Computed values

N5Re4V3 (space group P-6m2) by r2SCAN meta-GGA -> shear modulus 259 GPa, Young's modulus 638 GPa
BiCaClO2 (space group I4mm) by r2SCAN+rVV10, Reuss's bound at 300 K -> Reuss bulk modulus at 300 K by r2SCAN 38.9 GPa
IrPd2BiSbTe (space group Pnma), (013) surface by DFT (PBEsol) -> surface energy 0.77 J/m²
Ba2SnB6O6S6 (space group R-3), (01-15) surface by G0W0 from r2SCAN, with the vacuum from r2SCAN -> ionisation energy by G0W0 6.28 eV, electron affinity by G0W0 2.03 eV
CrMo2NbO10 (space group Pmn21) by r2SCAN+U -> formation energy -2.27 eV per atom
CuGaHfS3 (space group Cmcm) by HSE06 hybrid DFT -> calculated least direct gap 1.44 eV
GeO3Ra (space group P63/mmc) by r2SCAN meta-GGA -> formation energy -2.34 eV per atom
Ga2O32Sn23Sr7 (space group P1) by HSE06 hybrid DFT -> calculated band gap 1.75 eV
UNi4As2 (space group P42/mnm) by r2SCAN meta-GGA -> shear modulus 51 GPa, Young's modulus 138 GPa
CaHg22Mg8RuSe32 (space group P-42m) by r2SCAN+rVV10 -> volume 28.1 Å³ per atom
defect chalcopyrite CdGa2S4 by r2SCAN+rVV10 -> calculated band gap 2.76 eV; vs experimental value: band gap 3.44 eV (single crystal, photoelectric measurements)
SrScHf2N4 (space group R-3m) by r2SCAN meta-GGA -> bulk modulus 201 GPa
IrSn3 (space group Cmce) by r2SCAN meta-GGA -> shear modulus 56.8 GPa, Young's modulus 143 GPa
MoO6W (space group P21/c) by r2SCAN meta-GGA -> magnetic moment 0.00 μB per atom
Cd8Hg3MoS12 (space group P1) by r2SCAN+rVV10 -> density 5.52 g/cm³, energy above competing phases 167 meV/atom, cohesive energy 2.85 eV/atom, states at Fermi level 0.05 per eV per atom
TiHg3 (space group Cmcm) by r2SCAN meta-GGA -> magnetic moment 0.00 μB per atom
BaO6Ta2 (space group Pbam), element: O by r2SCAN meta-GGA -> energy of a vacancy of O in a face 5.72 eV
Nb12O19Rb4 (space group I4/mmm) by r2SCAN meta-GGA -> magnetic moment 0.00 μB per atom
(311)-oriented Fe2N4O13 surface (space group Fdd2) by r2SCAN+U+rVV10 (remark: may be polar) -> surface energy 0.29 J/m²
(0001)-oriented CaCoSi2 surface (space group R-3m) by RPBE -> adsorption energy of N by RPBE -1.31 eV
N3Ta2 (space group P63/mmc) by r2SCAN meta-GGA -> formation energy -0.74 eV per atom
O3Te (space group Cmcm) by r2SCAN+rVV10 -> density 5.54 g/cm³, energy above competing phases 42 meV/atom, cohesive energy 3.73 eV/atom; vs experimental value: O3Te (amorphous): density 5075 kg/m³
HMgP (space group Ama2) by HSE06 hybrid DFT -> calculated band gap 2.87 eV
As4GeSr2 (space group I-42d) by HSE06 hybrid DFT -> calculated least direct gap 0.75 eV